Calculated properties

DD-PBE0 on HSE06 geometries gives Mn_{Ga}–H_{i} in GaN (charge +1, spin 2, about Cs symmetry, nucleus: Ga with 4 N at 1.92 to 1.99 Å, 2.78 Å from the atom with the most spin) (remark: the isotropic part lacks core polarization) an A_iso(⁶⁹Ga) of 13.0 MHz and an anisotropic part (A∥ − a_iso)/2 of the ⁶⁹Ga hyperfine interaction of 1.02 MHz.

HSE06 gives Ca on Ga's site in β-Ga2O3 [C2/m] (charge +1, spin 1, on the Ga site with 6 O at a mean 2.00 Å, about C1 symmetry, nucleus: Ga with 4 O at 1.81 to 1.88 Å, 3.59 Å from the atom with the most spin) (remark: the isotropic part lacks core polarization) an A_iso(⁶⁹Ga) of -30.4 MHz and an anisotropic part (A∥ − a_iso)/2 of the ⁶⁹Ga hyperfine interaction of -0.42 MHz.